Computed values

* 3R-MoS2, ε_biax = +1.5% in the (0001) plane, all other strains zero: PBE+D3(BJ) lowest zone-centre optic mode frequency (negative when imaginary) 281.2 cm-1